{"formula": "aluminium arsenide", "xc": "r²SCAN+rVV10", "mass density [g/cm³]": 3.72, "E_hull (compound itself excluded from the hull) [meV per atom]": -608, "cohesive energy Ec [eV atom⁻¹]": 4.01, "experimental value": "density = 3.76 g/cm³ (cubic, 300 K), cohesive energy = 178 kcal/mol"}
{"formula": "F-43m beryllium selenide (110) on a R-3m bismuth selenide (0001) substrate", "xc": "r²SCAN+rVV10", "work per unit area to separate the interface into two free surfaces [J/m2]": 0.234, "minimum distance across the interface d_min [Å]": 3.57, "interfacial dipole shift [eV]": -0.0109}
{"formula": "Fm-3m silver(111) on a P4₂/n Nb₃Si(100) substrate, coincidence cell 4", "xc": "r²SCAN+rVV10", "work per unit area to separate the interface into two free surfaces [J/m2]": 2.46, "minimum distance across the interface d_min [Å]": 2.53, "work function difference (film minus the substrate) [eV]": 0.873}
{"formula": "I4₁/amd gadolinium vanadate (110) on a Pna2₁ zinc silicon nitride (100) substrate", "xc": "r²SCAN+rVV10", "work per unit area to separate the interface into two free surfaces [J/m2]": 1.62, "minimum distance across the interface d_min [Å]": 1.60, "interfacial dipole shift [eV]": 0.146}
{"formula": "P6/mmm tantalum diboride (0001) on a P4/nmm tin monoxide (001) substrate", "xc": "r²SCAN+rVV10", "remark": "this method failed a lab check: work of separation", "work per unit area to separate the interface into two free surfaces [J/m2]": 1.79}
{"formula": "F-43m ZnS(110) on P21/c NdSe2(100)", "xc": "r²SCAN+rVV10", "work per unit area to separate the interface into two free surfaces [J/m2]": 0.315, "minimum distance across the interface d_min [Å]": 2.67, "interfacial dipole shift [eV]": 0.483}
{"formula": "ZnCdSe (Zn content 6.25%)/Hg₀.₁₂₅Zn₀.₀₆₂₅Cd₀.₀₆₂₅Mg₀.₇₅Se heterojunction, (001) orientation, at the in-plane lattice constant of Zn₀.₁₂₅Cd₀.₈₇₅Se", "xc": "HSE06 + spin-orbit coupling", "conduction band step from the first layer to the second layer [eV]": 0.625, "valence band step from the second layer to the first layer [eV]": 0.368, "calculated energy gap of the first layer [eV]": 1.41, "calculated energy gap of the second layer [eV]": 2.40}
{"formula": "P4₂/mnm ruthenium dioxide (100) on a Cc gallium(III) selenide (010) substrate", "xc": "r²SCAN+rVV10", "remark": "this method failed a lab check: work of separation", "work per unit area to separate the interface into two free surfaces [J/m2]": 0.743}
{"formula": "F-43m YNiSb(100) on a Fm-3m cesium hydride (100) substrate", "xc": "r²SCAN+rVV10", "work per unit area to separate the interface into two free surfaces [J/m2]": 1.15, "minimum distance across the interface d_min [Å]": 1.58, "interfacial dipole shift [eV]": 3.40}
{"formula": "I4/mmm lithium cyanamide (101) on a P6₃/mmc molybdenum ditelluride (0001) substrate", "xc": "r²SCAN+rVV10", "work per unit area to separate the interface into two free surfaces [J/m2]": 0.258, "minimum distance across the interface d_min [Å]": 3.03, "interfacial dipole shift [eV]": -0.232}
{"formula": "vertical BiClTe/WSi₂N₄ heterostructure of monolayers", "xc": "r²SCAN+rVV10 with HSE06 band edges", "conduction band step from the bottom layer to the top layer [eV]": -1.44}
{"formula": "P-6m2 tantalum nitride (10-10) on a Ccce AuSn₄(010) substrate", "xc": "r²SCAN+rVV10", "work per unit area to separate the interface into two free surfaces [J/m2]": 0.978, "minimum distance across the interface d_min [Å]": 2.29, "work function difference (film minus the substrate) [eV]": 1.07}
{"formula": "C2/m indium germanate (010) with a Fddd SrN₆(113) overlayer", "xc": "r²SCAN+rVV10 with HSE06 band edges", "valence band step from the substrate to the film [eV]": 0.681, "conduction band step from the substrate to the film [eV]": 1.72}
{"formula": "Immm Ti₃B₄(001) on an Im-3m tungsten(110) substrate", "xc": "r²SCAN+rVV10", "work per unit area to separate the interface into two free surfaces [J/m2]": 3.90, "minimum distance across the interface d_min [Å]": 2.62, "work function difference (film minus the substrate) [eV]": -0.932}
{"formula": "vertical indium oxybromide/molybdenum trioxide heterostructure of monolayers", "xc": "r²SCAN+rVV10 with HSE06 band edges", "remark": "this method failed a lab check: barrier for holes", "valence band step from the top layer to the bottom layer [eV]": -1.62}
{"formula": "Pm-3m Pd₃Sn(100) on a Fd-3m germanium(100) substrate", "xc": "r²SCAN+rVV10", "minimum distance across the interface d_min [Å]": 2.49, "interfacial dipole shift [eV]": 0.479}
{"formula": "R-3m strontium cyanamide (01-12) on an I-42d silver indium telluride (001) substrate", "xc": "r²SCAN+rVV10", "work per unit area to separate the interface into two free surfaces [J/m2]": 0.188, "minimum distance across the interface d_min [Å]": 2.78, "interfacial dipole shift [eV]": -0.498}
{"formula": "I4/mcm pentamolybdenum trisilicide (101) on a Pm-3m ScPd₃(111) substrate", "xc": "r²SCAN+rVV10", "work per unit area to separate the interface into two free surfaces [J/m2]": 3.86, "minimum distance across the interface d_min [Å]": 2.41, "work function difference (film minus the substrate) [eV]": -0.00542}
{"formula": "CuHfGe₂", "sg": "P4/nmm", "xc": "r²SCAN", "shear elastic modulus [GPa]": 78, "modulus of elasticity [GPa]": 195}
{"formula": "P-3m1 CaZn2P2(0001) on R3m MoS2(0001)", "xc": "r²SCAN+rVV10", "work per unit area to separate the interface into two free surfaces [J/m2]": 0.381, "minimum distance across the interface d_min [Å]": 2.80, "interfacial dipole shift [eV]": 0.0972}
{"formula": "SiGe (Ge content 6.25%)/SiGe (Ge content 28.125%) heterojunction, (110) orientation, at the in-plane lattice constant of Si₀.₇₅Ge₀.₂₅", "xc": "HSE06 + spin-orbit coupling", "conduction band step from the first layer to the second layer [eV]": 0.112, "valence band step from the second layer to the first layer [eV]": -0.153, "calculated energy gap of the first layer [eV]": 1.06, "calculated energy gap of the second layer [eV]": 1.01}
{"formula": "Sm on ZnTe(110)", "xc": "r²SCAN", "interface energy [J/m2]": -1.90}
{"formula": "P21/c XeF4(10-2) on Pnma LaRhO3(001)", "xc": "r²SCAN+rVV10 with HSE06 band edges", "valence band step from the substrate to the film [eV]": -2.04, "conduction band step from the substrate to the film [eV]": 0.456}
{"formula": "P-4m2 Ga₂AsP(001) [zincblende (100)] on an I-4 CZTS(001) substrate, coincidence cell 2", "xc": "r²SCAN+rVV10", "work per unit area to separate the interface into two free surfaces [J/m2]": 2.25, "minimum distance across the interface d_min [Å]": 2.22, "interfacial dipole shift [eV]": 0.153}